Simulation summary

[PBE0-D3(BJ)] gas-phase reaction TaF5(SMe2) → TaF5 + Me2S: length of the Ta-S bond to the dissociating ligand before dissociation = 2.716 angstrom, summed Wiberg-Mayer bond order to the departing ligand = 0.39, inverse compliance constant of the breaking bond = 79 N/m, QTAIM charge of the leaving ligand in the reactant = 0.17 e, unrelaxed electronic dissociation energy = 138 kJ/mol